(0001) face of graphite, one impact of a neutral 5 eV Ar atom, approach at 60° from perpendicular, extrapolated incoming path passing two first-layer C atoms at 1.38 and 1.31 Å, target temperature 0 K / r²SCAN molecular dynamics (remark: the total energy wasn't well conserved; one trajectory, not a mean) / energy of the most energetic C recoil in the target: 0.22 eV